We ran SevenNet-l3i5+D3(BJ) (machine-learned potential) on Sb4SeSTe4 (Pm) and found that its ΔH_f is -0.18 eV per atom.